Relaxed structures from a DFT study of interstitial Co at the 90° Shockley partial in Ge (Fd-3m)

They can include metastable forms and reference structures, such as a clean host or a free molecule. Learned potentials proposed many of the starting structures, and made any amorphous part.

The defect in the dipole's cell (CoGe576, charge +3, net moment 2 μB), relaxed in r2SCAN:
577
Lattice="19.6782 -19.7375 0.0104 21.9969 19.7375 -0.0297 0 0 16.0607" pbc="T T T"
Ge 20.502 -16.852 0.016
Ge 22.787 -16.02 0.014
Ge 15.733 -13.556 0.012
Ge 22.688 -13.559 0.008
Ge 18.052 -12.734 0.013
Ge 24.969 -12.701 0.004
Ge 11.008 -10.295 0.017
Ge 18.016 -10.265 0.008
Ge 24.935 -10.257 -0.001
Ge 20.338 -9.45 0.004
Ge 20.369 -6.984 0.005
Ge 15.728 -6.159 0
Ge 22.692 -6.164 -0.002
Ge 29.55 -6.227 0
Ge 8.617 -6.145 0.009
Ge 29.558 -3.793 0.018
Ge 8.532 -3.668 -0.001
Ge 15.831 -3.689 0.002
Ge 22.8 -3.699 -0.001
Ge 3.836 -2.878 0.022
Ge 18.201 -2.879 -0.002
Ge 18.519 -0.425 0.007
Ge 1.135 0.416 0.035
Ge 35.522 2.846 0.003
Ge 7.673 2.917 -0.005
Ge 21.154 2.872 -0.002
Ge 14.359 3.018 0.014
Ge 30.626 3.571 0.046
Ge 23.5 3.702 -0.005
Ge 37.832 3.715 -0.005
Ge 16.661 3.762 0
Ge 30.658 6.081 0.015
Ge 16.725 6.201 0.003
Ge 23.615 6.166 -0.003
Ge 33.002 6.936 -0.008
Ge 19.03 7.003 -0.004
Ge 25.955 6.974 -0.002
Ge 25.989 9.445 -0.003
Ge 19.054 9.455 -0.001
Ge 14.459 10.239 0.012
Ge 21.357 10.28 -0.008
Ge 28.321 10.259 0.008
Ge 14.44 12.674 0.023
Ge 21.322 12.741 -0.009
Ge 28.295 12.739 -0.004
Ge 16.723 13.509 -0.014
Ge 23.628 13.563 -0.01
Ge 23.528 16.027 -0.011
Ge 18.899 16.84 -0.014
Ge 31.859 -3.026 0.054
Ge 3.498 -0.413 0.085
Ge 7.953 0.448 0.073
Ge 13.925 0.641 0.273
Ge 32.202 -0.602 0.357
Ge 11.605 0.647 1.305
Ge 34.889 -0.56 1.837
Ge 11.043 2.999 1.841
Ge 12.198 -6.084 1.943
Ge 12.234 -3.579 1.875
Ge 24.335 0.407 1.93
Ge 8.716 7.061 1.936
Ge 17.045 -16.846 2.025
Ge 19.343 -16.013 2.025
Ge 19.23 -13.552 2.018
Ge 26.12 -13.527 1.997
Ge 14.507 -12.791 2.02
Ge 21.535 -12.733 2.013
Ge 14.5 -10.294 2.01
Ge 21.496 -10.271 2.009
Ge 28.368 -10.254 1.978
Ge 16.837 -9.462 2.018
Ge 30.686 -9.51 1.999
Ge 9.841 -9.436 2.025
Ge 23.8 -9.442 2.008
Ge 30.647 -7.09 2.002
Ge 16.871 -6.981 2.02
Ge 23.824 -6.987 2.007
Ge 9.846 -6.927 2.012
Ge 19.214 -6.17 2.013
Ge 26.134 -6.175 1.997
Ge 32.998 -3.959 2.043
Ge 5.039 -3.689 2.035
Ge 19.323 -3.7 2.018
Ge 26.218 -3.721 1.999
Ge 35.274 -2.988 2.019
Ge 21.671 -2.875 2.003
Ge 28.527 -2.915 2.03
Ge 7.361 -2.828 2.043
Ge 14.676 -2.817 1.986
Ge 28.798 -0.46 1.973
Ge 21.964 -0.418 1.986
Ge 17.488 0.421 2.036
Ge 39.374 0.426 1.994
Ge 4.265 2.888 2.015
Ge 17.72 2.88 2.012
Ge 24.66 2.862 1.99
Ge 34.188 3.533 2.01
Ge 27.054 3.645 1.985
Ge 20.04 3.703 2.006
Ge 6.512 3.766 1.98
Ge 13.274 3.895 1.995
Ge 27.133 6.128 1.994
Ge 34.163 6.057 1.998
Ge 20.151 6.163 2.005
Ge 13.3 6.301 2.008
Ge 29.494 6.919 2.034
Ge 15.611 7.03 2.01
Ge 22.469 6.992 2.002
Ge 29.512 9.425 2.012
Ge 15.615 9.46 2.019
Ge 22.506 9.458 2.003
Ge 17.909 10.276 2.005
Ge 24.827 10.278 2.001
Ge 17.872 12.724 2.004
Ge 24.802 12.748 2.001
Ge 20.161 13.555 1.999
Ge 27.122 13.578 2.003
Ge 20.054 16.01 1.993
Ge 22.337 16.848 1.993
Ge 22.021 19.314 2.003
Ge 32.962 -6.375 2.091
Ge 15.176 -0.385 2.084
Ge 4.674 0.434 2.09
Ge 31.745 2.719 2.104
Ge 7.087 -0.357 2.198
Co 32.852 -1.624 2.28
Ge 31.11 0.3 2.461
Ge 11.741 -0.359 3.606
Ge 11.131 -2.767 3.909
Ge 27.644 0.385 3.939
Ge 35.867 0.388 3.907
Ge 9.891 3.85 3.862
Ge 9.871 6.274 3.921
Ge 20.512 -16.846 4.033
Ge 22.795 -16.01 4.032
Ge 15.732 -13.569 4.024
Ge 22.688 -13.555 4.022
Ge 18.051 -12.743 4.024
Ge 24.978 -12.728 4.015
Ge 11.006 -10.302 4.027
Ge 18.018 -10.275 4.02
Ge 24.936 -10.279 4.012
Ge 20.339 -9.458 4.016
Ge 27.232 -9.463 3.994
Ge 13.333 -9.429 4.009
Ge 20.37 -6.993 4.016
Ge 27.23 -7.031 4.005
Ge 13.349 -6.924 3.985
Ge 29.542 -6.293 4.013
Ge 22.688 -6.167 4.012
Ge 8.686 -6.057 4.03
Ge 15.71 -6.131 4.025
Ge 29.569 -3.882 4.006
Ge 22.793 -3.707 4.009
Ge 15.786 -3.649 4.033
Ge 8.673 -3.535 4.024
Ge 3.808 -2.887 4.032
Ge 18.178 -2.865 4.026
Ge 25.113 -2.886 4.002
Ge 3.479 -0.421 4.038
Ge 25.334 -0.427 3.981
Ge 38.241 -0.432 3.976
Ge 1.153 0.425 4.017
Ge 20.867 0.415 4.028
Ge 28.165 2.812 4.031
Ge 35.508 2.845 3.998
Ge 14.295 2.907 3.979
Ge 21.166 2.872 4.01
Ge 7.623 3.017 4.014
Ge 16.606 3.708 4.014
Ge 23.514 3.698 3.996
Ge 37.826 3.702 3.996
Ge 16.702 6.164 4.016
Ge 23.627 6.168 4.003
Ge 32.999 6.926 4.013
Ge 19.012 6.98 4.009
Ge 25.97 6.98 3.997
Ge 12.162 7.065 4.013
Ge 19.043 9.436 4.009
Ge 12.151 9.484 4.019
Ge 26.007 9.461 4.002
Ge 14.467 10.234 4.035
Ge 21.347 10.268 4.01
Ge 28.345 10.293 4.01
Ge 21.313 12.73 4.008
Ge 28.343 12.791 4.004
Ge 16.733 13.514 4.026
Ge 23.617 13.553 4.005
Ge 23.508 16.014 4.001
Ge 18.91 16.845 4.003
Ge 36.34 -3.782 4.06
Ge 18.497 -0.409 4.084
Ge 14.034 0.444 4.063
Ge 30.617 3.556 4.128
Ge 30.65 6.069 4.069
Ge 14.462 12.66 4.087
Ge 31.788 -2.942 4.169
Ge 8.05 0.628 4.3
Ge 31.177 -0.627 4.82
Ge 10.36 0.636 5.341
Ge 28.843 -0.633 5.787
Ge 10.924 2.978 5.87
Ge 17.025 -16.856 6.04
Ge 19.328 -16.023 6.04
Ge 19.222 -13.56 6.035
Ge 26.121 -13.509 6.037
Ge 14.554 -12.735 6.03
Ge 21.528 -12.742 6.032
Ge 14.524 -10.257 6.014
Ge 21.487 -10.281 6.027
Ge 28.382 -10.258 5.997
Ge 23.791 -9.459 6.018
Ge 30.683 -9.463 6.032
Ge 9.838 -9.443 6.036
Ge 16.856 -9.445 6.025
Ge 16.885 -6.975 6.022
Ge 23.808 -7.008 6.021
Ge 30.676 -7.04 6.038
Ge 9.845 -6.938 6.034
Ge 19.225 -6.167 6.021
Ge 26.113 -6.207 6.012
Ge 12.191 -6.092 6.009
Ge 26.173 -3.77 6.011
Ge 5.021 -3.709 6.029
Ge 19.336 -3.703 6.022
Ge 12.22 -3.589 5.984
Ge 28.477 -3.023 6
Ge 21.68 -2.874 6.018
Ge 35.184 -2.914 6.033
Ge 7.324 -2.822 6.02
Ge 21.974 -0.419 6.03
Ge 34.912 -0.447 5.97
Ge 24.303 0.425 6.008
Ge 39.391 0.42 5.976
Ge 4.271 2.901 6.03
Ge 17.706 2.873 6.025
Ge 24.634 2.878 6.016
Ge 13.234 3.739 5.996
Ge 20.037 3.695 6.014
Ge 27.006 3.689 6.013
Ge 34.32 3.679 6.031
Ge 6.524 3.791 6.043
Ge 13.268 6.184 6.005
Ge 20.148 6.161 6.017
Ge 27.113 6.159 6.017
Ge 34.231 6.153 6.018
Ge 8.733 7.045 5.955
Ge 15.576 6.984 6.024
Ge 22.472 6.982 6.012
Ge 29.469 6.957 6.042
Ge 15.599 9.426 6.04
Ge 22.506 9.448 6.014
Ge 29.502 9.448 6.023
Ge 17.902 10.24 6.019
Ge 24.827 10.265 6.012
Ge 17.879 12.685 6.021
Ge 24.797 12.735 6.01
Ge 20.159 13.552 6.016
Ge 27.115 13.561 6.01
Ge 20.066 16.013 6.013
Ge 22.35 16.85 6.012
Ge 22.063 19.322 6.001
Ge 32.972 -6.256 6.078
Ge 32.965 -3.83 6.105
Ge 14.631 -2.816 6.065
Ge 6.806 -0.384 6.13
Ge 4.504 0.431 6.072
Ge 17.317 0.427 6.093
Ge 31.995 2.815 6.131
Ge 14.893 -0.348 6.202
Ge 32.642 0.414 6.449
Ge 10.229 -0.391 7.62
Ge 10.855 -2.803 7.916
Ge 27.891 0.362 7.869
Ge 36.044 0.384 7.949
Ge 9.892 3.839 7.91
Ge 20.508 -16.85 8.049
Ge 22.792 -16.017 8.046
Ge 15.733 -13.559 8.043
Ge 22.693 -13.555 8.039
Ge 18.051 -12.734 8.044
Ge 24.974 -12.694 8.035
Ge 11.007 -10.291 8.046
Ge 18.016 -10.265 8.039
Ge 24.944 -10.248 8.03
Ge 13.343 -9.452 8.024
Ge 20.338 -9.45 8.035
Ge 27.247 -9.434 8.004
Ge 13.375 -6.964 8
Ge 20.367 -6.984 8.035
Ge 27.264 -6.992 8.019
Ge 15.727 -6.159 8.031
Ge 22.691 -6.164 8.029
Ge 29.572 -6.191 8.039
Ge 8.616 -6.144 8.039
Ge 36.333 -3.795 8.012
Ge 8.532 -3.667 8.029
Ge 15.83 -3.688 8.032
Ge 22.799 -3.699 8.029
Ge 29.609 -3.744 8.044
Ge 18.201 -2.879 8.029
Ge 25.129 -2.877 8.018
Ge 18.518 -0.424 8.038
Ge 25.485 -0.428 7.961
Ge 38.348 -0.432 7.999
Ge 20.849 0.418 8.018
Ge 28.2 2.824 7.985
Ge 35.527 2.824 8.038
Ge 7.674 2.917 8.026
Ge 21.153 2.873 8.028
Ge 14.36 3.017 8.044
Ge 23.498 3.702 8.024
Ge 37.83 3.712 8.029
Ge 16.662 3.762 8.03
Ge 30.649 6.095 8.038
Ge 16.726 6.2 8.033
Ge 23.614 6.167 8.026
Ge 9.864 6.261 7.964
Ge 32.997 6.942 8.02
Ge 12.165 7.034 8.005
Ge 19.031 7.002 8.027
Ge 25.955 6.975 8.027
Ge 25.988 9.446 8.026
Ge 12.158 9.456 8.01
Ge 19.055 9.453 8.031
Ge 14.459 10.254 8.042
Ge 21.359 10.278 8.023
Ge 28.32 10.26 8.034
Ge 21.324 12.739 8.023
Ge 28.295 12.739 8.024
Ge 16.725 13.506 8.013
Ge 23.63 13.561 8.021
Ge 23.53 16.025 8.02
Ge 18.906 16.836 8.016
Ge 31.919 -2.974 8.148
Ge 3.838 -2.879 8.053
Ge 3.506 -0.413 8.12
Ge 1.148 0.418 8.076
Ge 7.952 0.448 8.104
Ge 30.615 3.594 8.058
Ge 14.435 12.69 8.073
Ge 13.926 0.64 8.304
Ge 32.491 -0.638 8.706
Ge 11.605 0.647 9.334
Ge 34.793 -0.632 9.771
Ge 12.234 -3.578 9.906
Ge 11.044 2.999 9.871
Ge 19.23 -13.553 10.048
Ge 26.122 -13.526 10.027
Ge 14.503 -12.791 10.048
Ge 21.535 -12.732 10.044
Ge 14.499 -10.294 10.04
Ge 21.497 -10.271 10.039
Ge 28.373 -10.251 10.007
Ge 16.836 -9.462 10.047
Ge 30.689 -9.499 10.025
Ge 23.8 -9.441 10.038
Ge 30.679 -7.08 10.027
Ge 23.827 -6.985 10.036
Ge 9.845 -6.924 10.042
Ge 19.213 -6.17 10.043
Ge 26.136 -6.17 10.025
Ge 12.198 -6.082 9.973
Ge 19.323 -3.7 10.048
Ge 26.228 -3.715 10.027
Ge 35.223 -3.021 10.034
Ge 21.67 -2.875 10.034
Ge 14.676 -2.817 10.017
Ge 21.957 -0.416 10.022
Ge 28.781 -0.449 9.978
Ge 24.322 0.411 9.972
Ge 39.376 0.423 10.027
Ge 4.266 2.888 10.047
Ge 17.721 2.88 10.043
Ge 24.655 2.865 10.022
Ge 34.171 3.538 10.027
Ge 20.041 3.703 10.038
Ge 27.046 3.653 10.017
Ge 6.513 3.767 10.011
Ge 13.274 3.895 10.024
Ge 27.129 6.135 10.026
Ge 34.158 6.061 10.022
Ge 20.152 6.163 10.037
Ge 13.3 6.3 10.037
Ge 15.611 7.032 10.038
Ge 22.47 6.992 10.033
Ge 8.717 7.064 9.966
Ge 29.509 9.434 10.041
Ge 15.614 9.462 10.045
Ge 22.507 9.457 10.035
Ge 17.909 10.277 10.036
Ge 24.828 10.278 10.032
Ge 17.871 12.724 10.034
Ge 24.803 12.747 10.033
Ge 20.16 13.553 10.03
Ge 27.123 13.576 10.034
Ge 20.058 16.008 10.022
Ge 22.34 16.847 10.025
Ge 22.023 19.312 10.038
Ge 17.046 -16.849 10.054
Ge 19.343 -16.014 10.056
Ge 9.839 -9.432 10.054
Ge 16.87 -6.981 10.05
Ge 32.968 -6.287 10.116
Ge 32.958 -3.865 10.148
Ge 5.039 -3.69 10.067
Ge 28.539 -2.912 10.058
Ge 7.361 -2.829 10.075
Ge 15.176 -0.385 10.116
Ge 4.677 0.434 10.126
Ge 17.489 0.422 10.069
Ge 31.709 2.773 10.129
Ge 29.488 6.932 10.059
Ge 7.088 -0.357 10.231
Ge 31.072 0.369 10.391
Ge 11.741 -0.358 11.636
Ge 11.131 -2.767 11.94
Ge 35.775 0.362 11.86
Ge 9.891 3.85 11.892
Ge 24.976 -12.731 12.045
Ge 18.016 -10.279 12.05
Ge 24.933 -10.284 12.041
Ge 20.337 -9.46 12.046
Ge 27.227 -9.47 12.022
Ge 13.334 -9.426 12.038
Ge 20.37 -6.994 12.045
Ge 27.225 -7.041 12.031
Ge 13.349 -6.922 12.015
Ge 29.536 -6.312 12.028
Ge 22.688 -6.167 12.04
Ge 29.563 -3.907 12.039
Ge 22.795 -3.706 12.038
Ge 25.115 -2.884 12.029
Ge 25.346 -0.425 12.012
Ge 38.185 -0.437 11.976
Ge 27.66 0.382 11.969
Ge 35.489 2.834 12.007
Ge 14.294 2.907 12.01
Ge 21.167 2.873 12.043
Ge 7.623 3.016 12.044
Ge 16.606 3.709 12.044
Ge 23.514 3.699 12.031
Ge 37.812 3.691 12.02
Ge 16.702 6.165 12.045
Ge 23.627 6.169 12.037
Ge 9.871 6.273 11.95
Ge 32.998 6.933 12.038
Ge 19.011 6.981 12.041
Ge 25.97 6.982 12.032
Ge 12.161 7.066 12.041
Ge 19.042 9.438 12.04
Ge 12.151 9.484 12.043
Ge 26.008 9.462 12.035
Ge 21.346 10.268 12.041
Ge 28.345 10.293 12.044
Ge 21.312 12.73 12.039
Ge 28.344 12.79 12.037
Ge 23.616 13.552 12.037
Ge 23.508 16.013 12.033
Ge 18.907 16.846 12.028
Ge 20.51 -16.849 12.064
Ge 22.793 -16.012 12.063
Ge 15.725 -13.576 12.05
Ge 22.686 -13.557 12.052
Ge 18.045 -12.748 12.052
Ge 11.006 -10.297 12.056
Ge 8.686 -6.057 12.062
Ge 15.71 -6.13 12.055
Ge 36.34 -3.775 12.061
Ge 15.786 -3.648 12.064
Ge 8.673 -3.535 12.055
Ge 3.808 -2.888 12.064
Ge 18.179 -2.864 12.057
Ge 3.476 -0.423 12.072
Ge 18.497 -0.409 12.118
Ge 1.148 0.423 12.052
Ge 14.033 0.445 12.094
Ge 20.867 0.415 12.065
Ge 28.157 2.816 12.061
Ge 30.593 3.6 12.149
Ge 30.642 6.099 12.099
Ge 14.467 10.236 12.061
Ge 14.451 12.658 12.086
Ge 16.722 13.518 12.052
Ge 31.794 -3.009 12.159
Ge 8.051 0.628 12.332
Ge 31.209 -0.66 12.66
Ge 10.361 0.636 13.372
Ge 28.92 -0.65 13.775
Ge 10.924 2.978 13.901
Ge 14.525 -10.256 14.043
Ge 28.378 -10.263 14.025
Ge 23.789 -9.461 14.047
Ge 23.807 -7.009 14.049
Ge 26.112 -6.208 14.038
Ge 12.192 -6.092 14.04
Ge 26.173 -3.769 14.039
Ge 12.221 -3.589 14.014
Ge 28.478 -3.03 14.021
Ge 21.683 -2.874 14.047
Ge 35.171 -2.928 14.044
Ge 34.911 -0.461 13.986
Ge 24.32 0.422 14.043
Ge 39.343 0.413 13.989
Ge 13.234 3.739 14.026
Ge 20.036 3.695 14.046
Ge 27.009 3.687 14.049
Ge 34.322 3.689 14.048
Ge 13.268 6.185 14.034
Ge 20.148 6.161 14.048
Ge 34.232 6.161 14.042
Ge 8.731 7.041 13.984
Ge 22.471 6.983 14.044
Ge 22.506 9.449 14.046
Ge 17.899 10.245 14.049
Ge 24.827 10.265 14.044
Ge 17.872 12.692 14.046
Ge 24.796 12.735 14.042
Ge 20.154 13.554 14.045
Ge 27.115 13.56 14.042
Ge 20.06 16.016 14.04
Ge 22.345 16.851 14.042
Ge 22.033 19.32 14.025
Ge 17.015 -16.858 14.064
Ge 19.321 -16.027 14.068
Ge 19.218 -13.563 14.064
Ge 26.119 -13.512 14.067
Ge 14.555 -12.733 14.057
Ge 21.524 -12.744 14.061
Ge 21.485 -10.283 14.057
Ge 30.681 -9.471 14.058
Ge 9.839 -9.444 14.068
Ge 16.857 -9.445 14.054
Ge 30.669 -7.051 14.058
Ge 16.886 -6.974 14.051
Ge 9.846 -6.939 14.065
Ge 32.97 -6.28 14.094
Ge 19.226 -6.167 14.051
Ge 32.959 -3.859 14.106
Ge 5.021 -3.71 14.061
Ge 19.338 -3.703 14.052
Ge 7.324 -2.823 14.051
Ge 14.631 -2.816 14.096
Ge 21.986 -0.42 14.063
Ge 4.505 0.431 14.102
Ge 17.315 0.428 14.125
Ge 4.27 2.9 14.06
Ge 17.705 2.874 14.056
Ge 24.638 2.876 14.05
Ge 31.98 2.869 14.134
Ge 6.523 3.789 14.073
Ge 27.115 6.157 14.051
Ge 15.576 6.983 14.054
Ge 29.469 6.959 14.084
Ge 15.598 9.424 14.064
Ge 29.502 9.449 14.061
Ge 6.806 -0.385 14.161
Ge 14.891 -0.348 14.233
Ge 32.632 0.464 14.256
Ge 10.229 -0.392 15.651
Ge 10.855 -2.804 15.947
Ge 27.957 0.342 15.884
Ge 9.892 3.838 15.941
Ge 27.237 -9.449 16.033
Ge 13.375 -6.965 16.031
Ge 27.244 -7.011 16.047
Ge 36.323 -3.789 16.025
Ge 25.131 -2.878 16.046
Ge 25.525 -0.433 15.987
Ge 38.321 -0.43 16.033
Ge 20.852 0.417 16.046
Ge 36.008 0.405 15.97
Ge 28.212 2.809 16.014
Ge 9.863 6.26 15.994
Ge 12.164 7.032 16.036
Ge 12.154 9.454 16.039
Ge 13.344 -9.453 16.054
